Computed values

At the DFT-r2SCAN level, Si3P4 (space group P21/m) shows a V/N of 22 Å^3/atom.